RPBE on rescaled rev-vdW-DF2 geometries predicts that Ru in place of one Si atom 0.4 Å below the Si-terminated ZrSi2(021) surface (axes c < a < b, Ru relaxes off the site) (remark: the same calculation in rev-vdW-DF2 missed its lab check on pure metals) has a substitution energy (Ru taken from solid Ru, Si returned to solid Si) of -0.46 eV and a segregation energy (from the like site 5.3 Å deep, negative if this site is favored) of -1.33 eV.
r2SCAN gives Ru on W's site in amorphous Ni55W45 (mean over sites) (remark: not checked against measurements; a learned potential made the glass; only 1 site gave a value) a substitution energy (against bulk Ru and bulk W) of 0.08 eV.
rev-vdW-DF2 predicts that a single N dopant replacing a host atom 2.2 Å under the Ir(111) surface (nitrogen relaxes away from the ideal site) (remark: this method missed its lab check on pure metals) has a substitution energy (N taken from gaseous NH3 minus 3/2 H2, Ir returned to solid Ir) of 3.85 eV and a segregation energy (from the like site 4.4 Å deep, negative if this site is favored) of -0.66 eV.
RPBE on rescaled rev-vdW-DF2 geometries gives Mo in place of one Ru atom 2.3 Å below the Ru(10-11) surface (remark: the same calculation in rev-vdW-DF2 missed its lab check on pure metals) a substitution energy (Mo taken from solid Mo, Ru returned to solid Ru) of -0.51 eV and a segregation energy (from the like site 4.4 Å deep, negative if this site is favored) of -0.25 eV.